DFT results

Ti2VTe4 (P-1), +0.8% biaxial strain in the (001) plane; DFT (r2SCAN) (remark: doubtful); total energy per atom referenced to zero strain 0.910 meV per atom; direction-averaged in-plane stress σip (positive for tension) 0.727 GPa
SrPb₅Te₆ (C2/m), -3% biaxial strain in the (001) plane; MACE-MPA-0 (machine-learned potential); total energy per atom referenced to zero strain 10.73 meV per atom; direction-averaged in-plane stress σip (positive for tension) -1.621 GPa